Computed values

At the DFT (r2SCAN) level, a (110) slab of Rh2Sr in Fd-3m, cubic (top layer half a plane of Rh, then SrRh) shows a γ_surf of 1.42 J/m2.